| compound | symmetry | system | functional | remark | isotropic hyperfine coupling constant of ¹⁷⁷Hf [MHz] | axial part (A∥ − A_iso)/2 of the ¹⁷⁷Hf hyperfine tensor [MHz] |
|---|---|---|---|---|---|---|
| o-HfO2 | No. 29 | In_Hf center, charge 0, spin 1/2, about C1 symmetry, nucleus: Hf with 7 O at 2.05 to 2.20 Å, 2.14 Å from the atom with the most spin | HSE06 | a lower, rearranged state exists; the electron may be partly the host's own; the isotropic part lacks core polarization | -10.5 | -0.31 |